Computed values

orthorhombic LaCmAu2 [Amm2] (transition: Néel) was studied in r²SCAN disordered spins, where its T_N^MFA (disordered-spin method) equals 138 K.